Computed values

| compound | symmetry | system | functional | remark | specific surface energy [J/m2] |
|---|---|---|---|---|---|
| ditantalum silicide | I4/mcm | (100)-oriented surface, 15.3 Å film | DFT-r2SCAN | - | 3.41 |
| Ti₃W₄ | Fmm2 | (010)-oriented surface, 11.3 Å film | DFT-PBEsol | - | 2.80 |
| cadmium polonide | F4̄3m | (110)-oriented surface, 7.1 Å film | DFT-PBEsol | - | 0.23 |
| Ca₂ZrO₄ | Pbam | (010)-oriented surface, 4.9 Å film | r2SCAN+D3(BJ)-ATM | - | 1.48 |
| CsCO₃ | R3̄c | (112̄0)-oriented surface, 5.9 Å film | BEEF-vdW | doubtful: it includes the strain energy of another functional's geometry | 0.20 |
| SnSi6C | Cm | (010) surface, 9.1 Å film | DFT (LDA) | doubtful: it includes the strain energy of another functional's geometry | 1.14 |
| mu-Nb₇Fe₆ | - | (101̄1)-oriented surface, 8.4 Å film | MACE-MPA-0 (machine-learned potential) | - | 2.41 |
| TaNbWSi₆ | Fmm2 | (110)-oriented surface, 8.0 Å film | DFT-r2SCAN | - | 2.36 |
| K₄CdBi₂ | R3̄m | (112̄0)-oriented surface, 12.2 Å film | DFT-HSE06 | - | 0.23 |
| Sc4Rh2CuZn | R-3m | (10-10) surface, 5.3 Å film | WC | doubtful: it includes the strain energy of another functional's geometry | 1.80 |
| AuCuSn3 | P-1 | (110) surface, 7.6 Å film | PET-OMat-S (machine-learned potential) | - | 0.46 |
| Ba₂HgSb₂ | Cmc2₁ | (100)-oriented surface, 4.9 Å film | PET-OMat-S (machine-learned potential) | - | 0.41 |
| BaAu₂Ga₂ | I4/mmm | (100)-oriented surface, 9.1 Å film | PET-OMat-S (machine-learned potential) | - | 0.63 |
| MgCd₄Se₅ | I4̄ | (100)-oriented surface, 14.4 Å film | DFT-r2SCAN | - | 0.69 |
| TaNiGe | Pnma | (010)-oriented surface, 3.7 Å film | DFT (LDA) | doubtful: it includes the strain energy of another functional's geometry | 2.49 |
| PdZn₃ | I4/mmm | (100)-oriented surface, 3.8 Å film | DFT-PBEsol | - | 1.32 |
| HfZrAuAg | P4mm | (110)-oriented surface, 7.3 Å film | DFT-HSE06 | doubtful: it includes the strain energy of another functional's geometry | 1.67 |
| NbFeGe | Pnma | (010)-oriented surface, 7.6 Å film | vdW-DF | doubtful: it includes the strain energy of another functional's geometry | 1.75 |
| TiNbMo | P3m1 | (112̄0)-oriented surface, 6.7 Å film | optB88-vdW | doubtful: it includes the strain energy of another functional's geometry | 2.47 |
| ScZrRuGa | P4mm | (110)-oriented surface, 4.6 Å film | DFT-HSE06 | doubtful: it includes the strain energy of another functional's geometry | 1.75 |
| NbW | P4/nmm | (100) surface, 11.3 Å film | DFT-HSE06 | doubtful: it includes the strain energy of another functional's geometry | 2.98 |
| Pt₄AgZn₅ | P4/mmm | (110)-oriented surface, 8.0 Å film | DFT (LDA) | doubtful: it includes the strain energy of another functional's geometry | 2.24 |
| TaW₂Mo₂ | R3̄m | (0001)-oriented surface, 9.1 Å film | vdW-DF-cx | doubtful: it includes the strain energy of another functional's geometry | 3.64 |
| Hf₂GaN | R3m | (112̄0)-oriented surface, 6.3 Å film | PET-MAD-S 1.6 (machine-learned potential) | - | 2.01 |
| BaPdZn₂ | R3m | (112̄0)-oriented surface, 4.4 Å film | rev-vdW-DF2 | doubtful: it includes the strain energy of another functional's geometry | 0.73 |
| CaPtGa | P6̄m2 | (112̄0)-oriented surface, 10.7 Å film | DFT-HSE06 | doubtful: it includes the strain energy of another functional's geometry | 1.04 |
| PdNi₂Sn₄ | C2/m | (001)-oriented surface, 10.1 Å film | BEEF-vdW | doubtful: it includes the strain energy of another functional's geometry | 0.92 |
| Li₂CdTl | F4̄3m | (110)-oriented surface, 7.1 Å film | MACE-MPA-0 (machine-learned potential) | - | 0.52 |
| CaScSe₂ | R3̄m | (101̄0)-oriented surface, 4.5 Å film | DFT-PBEsol | - | 0.85 |
| Zr2Rh2In | P4/mbm | (100) surface, 11.2 Å film | PET-OMat-S (machine-learned potential) | - | 1.58 |
| Y₂ZrZn₃ | P3̄m1 | (101̄0)-oriented surface, 16.8 Å film | DFT-PBEsol | - | 1.39 |
| Pd8Al2Sb | C2/m | (100) surface, 19.8 Å film | DFT-HSE06 | doubtful: it includes the strain energy of another functional's geometry | 1.59 |